First-principles data

compound; functional; remark; result
Cu self-diffusion along the Σ5 (310)[001] symmetric tilt grain boundary in fcc Cu; RPBE; the same calculation in r2SCAN missed its lab check; "activation energy for diffusion along [001] (including any defect formation energy) 0.54 eV; activation energy for diffusion along [1-30] (including any defect formation energy) 0.88 eV; change in diffusion activation energy from bulk to boundary (direction of lowest activation energy) -1.15 eV"
H diffusion along the Σ11 (113)[1-10] symmetric tilt grain boundary in fcc Al; DFT-r2SCAN; this method missed its lab check; "activation energy for diffusion along [1-10] (including any defect formation energy) 0.20 eV; activation energy for diffusion along [33-2] (including any defect formation energy) 0.34 eV; change in diffusion activation energy from bulk to boundary (direction of lowest activation energy) -0.01 eV; minimum Qgb plus segregation energy, relative to lattice diffusion -0.26 eV"